- Hg₂Cd₄SeTe₅ in P3m1: revPBE0 volume 34.9 Å³/atom
- LuMo₅ in P4/mmm, in the LaMo₅ lattice: DFT (PBEsol) N(E) within ~0.2 eV of E_F 0.842 states/eV per atom
- CoPt₂Sn in P4/mmm: DFT (r2SCAN) (remark: not the ground state) density 15.25 g/cc, average nearest-neighbor distance 2.794 Å, a-axis lattice constant 3.951 Å, unit-cell parameter c 3.962 Å, average distance from the Co site to its 12 nearest neighbors 2.796 Å
- SrPbCdO₂ICl in Cm: MACE-MPA-0 (machine-learned potential) volume 25.6 Å³/atom
- TiAl3-type TaPd₃: SCAN N(E) within ~0.2 eV of E_F 0.326 states/eV per atom, mean carrier speed at the Fermi energy 5.691 10⁵ m/s
- Al₂In₃P₄Sb in R3m: vdW-DF-cx computed bandgap energy 0.00 eV
- NaN3 in C2/m: DFT (PBEsol) heat of formation -0.18 eV per atom [measured: NaN3 (R-3m): formation enthalpy 21.7 kJ/mol (298.15 K)]
- Ca₂SeH₂ in I4/mmm: SCAN computed bandgap energy 2.44 eV